{"compound": "AlIn6Sb7", "space_group": "P1", "system": "neutral V_Sb (site 1 of 7), 28-atom host supercell, chemical potentials taken from the elemental phases", "method": "PET-OMat-S (machine-learned potential)", "defect formation energy [eV]": 2.21}
{"compound": "GaIn7P7Sb", "space_group": "Cm", "system": "neutral V_P (site 4 of 7), 32-atom host supercell, chemical potentials taken from the elemental phases", "method": "MS-PBEl", "remark": "doubtful: it includes the strain energy of another functional's geometry", "defect formation energy [eV]": 1.98}
{"compound": "CuIr4La2As3", "space_group": "P-4m2", "system": "neutral As_Ir (site 2 of 3), 40-atom host supercell, chemical potentials taken from the elemental phases", "method": "r²SCAN", "defect formation energy [eV]": 1.62}
{"compound": "AlGa2Ca4", "space_group": "R-3m", "system": "neutral V_Ca (7-fold site), 28-atom host supercell, chemical potentials taken from the elemental phases", "method": "PET-OMAD-S (machine-learned potential)", "defect formation energy [eV]": 1.31}